Compound, Symmetry, Case, Functional, Remark, Result
Ni₂In₃, P-3m1, "Sc-for-Ni substitution (Sc_Ni), x_Sc = 8.33%", BEEF-vdW, -, density of states within about 0.4 eV of the Fermi level 0.390 states/eV per atom
Sc₃RhCo₂Ge₃, Amm2, -, PBEsol, -, bulk modulus 149 GPa
AlTaNbW₅, Pm, -, HSE06, -, density of states within about 0.4 eV of the Fermi level 0.455 states/eV per atom; energy of mixing from AlTa2W5 and AlNb2W5 in the Pm structure -0.415 meV/atom
Cs4RuO4, C2/m, "(010) surface, 6.6 Å film", MACE-MPA-0 (machine-learned potential), -, surface energy 0.22 J/m2
Li₄BaAs₂, R-3m, "Si-for-As substitution (Si_As), 1/14 substitution", PBEsol, -, substitution energy 2.65 eV
MoRh₂Cu, I4/mmm, -, BEEF-vdW, doubtful: it includes the strain energy of another functional's geometry, formation energy -0.10 eV/atom
Ra₂CuPoO₆, Fm-3m, "neutral Cu monovacancy (V_Cu), 40-atom supercell, referenced to the pure elements", HSE06, doubtful: it includes the strain energy of another functional's geometry, formation energy 2.99 eV
Ta₂RhAl₃, P6₃/mmc, "Hf-for-Ta substitution (Hf_Ta), 1/12 substitution", r²SCAN+SOC, -, density of states within about 0.4 eV of the Fermi level 0.568 states/eV per atom
FePt₂Ni₈, -, "(100)-oriented slab, about 12 Å thick, orientation given in the ordered crystal's axes, with manganese in place of the outermost platinum", HSE06, -, calculated band gap 0.00 eV
Sc₄Ag₂CuAl, R-3m, -, PBEsol, -, density of states within about 0.4 eV of the Fermi level 0.891 states/eV per atom
Zr₃Ir₂AuAl₃, P-62m, -, PBEsol, without LO-TO splitting, highest zone-center phonon frequency 328 cm-1
GaTaO₄, I4₁md, "(100) surface, 9.8-Å-thick slab", MACE-MPA-0 (machine-learned potential), -, surface energy 0.91 J/m2